First-principles data

| formula | symmetry | system | method | result |
|---|---|---|---|---|
| NiMoH₆ (nickel molybdenum hydride) | No. 166 | - | PBEsol+DMFT | maximum PM-phase persistent d-shell moment 0.307 μB; highest instantaneous on-site magnetic moment of the d electrons 1.808 μB; mass enhancement m*/m 1.233 |
| Pt₇Pd intermetallic | No. 225 | - | PBEsol+DMFT | maximum PM-phase persistent d-shell moment 0.104 μB; highest instantaneous on-site magnetic moment of the d electrons 0.762 μB; mass enhancement m*/m 1.021 |
| Sr₂YFeO₆ (strontium yttrium iron oxide) | No. 225 | - | PBEsol+DMFT | maximum PM-phase persistent d-shell moment 2.914 μB; highest instantaneous on-site magnetic moment of the d electrons 3.170 μB |
| CrCsP₂S₇ | No. 5 | - | PBEsol+DMFT | maximum PM-phase persistent d-shell moment 3.112 μB; highest instantaneous on-site magnetic moment of the d electrons 3.311 μB |
| Mo2STe3 | P3m1 | +3% biaxial strain in the (0001) plane | PBEsol+DMFT | maximum PM-phase persistent d-shell moment 0.136 μB; highest instantaneous on-site magnetic moment of the d electrons 1.808 μB; mass enhancement m*/m 1.178 |
| SiNbO₄ | No. 119 | - | PBEsol+DMFT | maximum PM-phase persistent d-shell moment 0.464 μB; highest instantaneous on-site magnetic moment of the d electrons 1.497 μB; mass enhancement m*/m 1.495 |
| V2TiZr2N5 | R3m | -1.5% uniaxial strain along [0001] | PBEsol+DMFT | maximum PM-phase persistent d-shell moment 1.543 μB; highest instantaneous on-site magnetic moment of the d electrons 2.225 μB; mass enhancement m*/m 3.220 |
| γ-Nb₄N₃ | - | - | PBEsol+DMFT | maximum PM-phase persistent d-shell moment 0.079 μB; highest instantaneous on-site magnetic moment of the d electrons 1.631 μB; mass enhancement m*/m 1.101 |
| Ti2Ag3 | I4/mmm | - | PBEsol+DMFT | maximum PM-phase persistent d-shell moment 0.663 μB; highest instantaneous on-site magnetic moment of the d electrons 1.792 μB; mass enhancement m*/m 1.631 |
| Co3Pt2Fe3 | R-3m | - | PBEsol+DMFT | maximum PM-phase persistent d-shell moment 2.609 μB; highest instantaneous on-site magnetic moment of the d electrons 2.816 μB |
| VPt₃Zn₂ intermetallic | No. 123 | - | PBEsol+DMFT | maximum PM-phase persistent d-shell moment 0.429 μB; highest instantaneous on-site magnetic moment of the d electrons 1.964 μB; mass enhancement m*/m 1.261 |
| TaCoTe₂ (tantalum cobalt telluride) | No. 14 | under 6 GPa pressure | PBEsol+DMFT | maximum PM-phase persistent d-shell moment 0.206 μB; highest instantaneous on-site magnetic moment of the d electrons 1.391 μB; mass enhancement m*/m 1.234 |